Calculated properties

monoclinic HfO2, F-F pair (F_i–F_O), charge +1, spin 1/2, on the O site with 3 Hf at a mean 2.08 Å, about C1 symmetry, nucleus: Hf with 6 O at 2.04 to 2.22 Å and 2 F at 2.22 to 2.43 Å, 2.21 Å from the atom with the most spin by DD-PBE0 on HSE06 geometries (remark: a lower, rearranged state exists; the isotropic part lacks core polarization) → ¹⁷⁷Hf isotropic hyperfine parameter a_iso -8.45 MHz, b(¹⁷⁷Hf) in A∥ = a + 2b 0.96 MHz